When ScOs₂Ge₂ (I4/mmm) is calculated with MACE-MPA-0 (machine-learned potential) (remark: without LO-TO splitting), the highest zone-center phonon is 291 cm-1.
We ran HSE06 on NaPb2F5 (I4/mmm) and found that its calculated smallest direct gap is 5.229 eV.
We ran HSE06 on Mg₄Bi₂O (I4/mmm) and found that its calculated band gap is 0.25 eV.
We ran r2SCAN on BaCo₂Ge (P6₃/mmc) (at 1.5 GPa) and found that its density of states within about 0.2 eV of the Fermi level is 0.321 states/eV per atom, its spin polarisation near the Fermi level is -17.77 % and its largest spin moment on one atom is 1.755 μB.
We ran PBEsol on V₅MnFe₄ (P4/mmm) and found that its formation energy is -0.20 eV/atom.
We ran r2SCAN on In₃Al₂P₃As₂ (R3m) and found that its lattice constant a is 4.106 Å, its lattice constant c is 50.46 Å, its density is 4.335 g/cm³ and its mean distance to the nearest neighbour is 2.483 Å.
When LiAgCrO4 (I-4) (+2.4% uniaxial strain along [001]) is calculated with evGW@r2SCAN, the calculated band gap is 5.60 eV.
When Cu7Pd2 (P-31m) (on the lattice of Ni7Pd2) is calculated with r2SCAN, the mean distance to the nearest neighbour is 2.490 Å and the mean distance from the Cu site to its 12 nearest neighbours is 2.544 Å.